First-principles data

[DFT (PBEsol)] Sc/P co-substituted Pca2₁ HfO₂ (Sc on 6.25% of cation sites, P on 6.25% of cation sites), stress-free, one quasi-random Hf28Sc2P2O64 cell, uniform polarization reversal through the tetragonal structure (remark: not checked against measurements; the tetragonal structure is distorted): polarisation switching barrier = 24.3 meV per formula unit, E_reversed − E_initial (dopants fixed in place) = 18.7 meV per formula unit, c-axis spontaneous polarization, half the polarization change on switching = 41.0 μC/cm²
[RPBE ΔSCF on r2SCAN+rVV10 geometries] pristine Co(0001), C atom (bonded to 2 H, C and Ga; C-C 1.52 Å, C-Ga 2.00 Å) of intact adsorbed GaEt3, coverage 1.19 per nm² (remark: not checked against measurements; at best metastable, as a reacted form is lower): core-level C 1s binding-energy shift (relative to C bonded to 2 H, C and Ga in gaseous GaEt3, after adding the adsorbate-free surface's work function) = -1.37 eV
[r2SCAN meta-GGA] BaTiO3 (P4mm), tetragonal perovskite structure, in shear on (010) along [101], other stresses relaxed (remark: in r2SCAN the structure is unstable, or nearly so, even before it's strained; the structure may change to another form before the highest stress): ε⊥ (normal to the slip plane) at shear strain γ = 1.92% = 1.8 %, ε⊥ (normal to the slip plane) at shear strain γ = 2.4% = 1.9 %, ε⊥ (normal to the slip plane) at shear strain γ = 3.5% = 2.3 %, ε⊥ (normal to the slip plane) at shear strain γ = 7% = 3.9 %, ε⊥ (normal to the slip plane) at shear strain γ = 10.5% = 6.5 %, ε⊥ (normal to the slip plane) at shear strain γ = 14% = 10.6 %
[harmonic transition-state theory on optB88-vdW//rev-vdW-DF2] conversion of adsorbed CH₃C(O)CHCHCHCH and adsorbed oxygen into adsorbed CH₂C(O)CHCHCHCH and adsorbed OH on Pt(111) (remark: the same calculation in rev-vdW-DF2 missed its lab check on barriers; the barrier may be too low, as DFT didn't follow the whole path): log10 of the forward rate constant in s⁻¹ at 200 °C, per site at unit coverages = 0.4, log10 of the forward rate constant in s⁻¹ at 300 °C, per site at unit coverages = 2.3, log10 of the forward rate constant in s⁻¹ at 400 °C, per site at unit coverages = 3.7, log10 of the reverse rate constant in s⁻¹ at 300 °C, per site at unit coverages = 3.0
[transition-state theory on HSE06-D3(BJ)//r2SCAN+rVV10] SiO₂(101) (α-cristobalite, 4.9 single silanols/nm²), reaction O-H* + GeCl4 + pyridine → O-GeCl3* + pyridine·HCl (first ligand exchange), 1.63 nm² cell (remark: r2SCAN+rVV10 missed its lab check on barriers; the products lie above the transition state): lg(k/s⁻¹) for passage over the barrier from the adsorbed state at 100 °C = 5.0, lg(k/s⁻¹) for passage over the barrier from the adsorbed state at 200 °C = 6.4, lg(k/s⁻¹) for passage over the barrier from the adsorbed state at 300 °C = 7.3, lg(k/s⁻¹) for passage over the barrier from the adsorbed state at 400 °C = 7.9
[r2SCAN meta-GGA] Hf at the (11-21)[1-100] symmetric tilt grain boundary of hcp Ru, one solute atom per 0.84 nm² (remark: not checked against measurements; the host has moments that may be an artifact): surface segregation energy from a substitutional site in bulk Ru, solute at its most stable site on either fracture surface (negative if bound) = -1.42 eV
[LAK on r2SCAN geometries] a-In–Ga–Zn–O with cation ratio In:Ga:Zn = 1:4:1, Zn atom (bonded to 4 O; 3.25 Å from the defect) at an O vacancy holding one H (charge +1; as H on metal; the missing O was bonded to 1 In, 1 Ga and 1 Zn; nearest metals Ga at 1.9 Å, In at 2.1 Å, Zn at 2.2 Å, Ga at 3.5 Å and Zn at 3.6 Å) (remark: such values missed their lab check; a learned potential made the glass): nuclear quadrupole coupling constant C_Q of ⁶⁷Zn = -19.5 MHz
[r2SCAN+rVV10] bare amorphous InGaZnO4, reaction SiH(NMe2)3 → SiH(NMe2)2* + NMe2* (dissociative adsorption), 1.16 nm² cell (remark: one patch of a glass that a learned potential made; charges from the smooth valence density): Q_Bader (gas-derived atoms, transition state) = 0.36 e, Bader charge summed over the atoms from the gas phase, adsorbed products = 0.41 e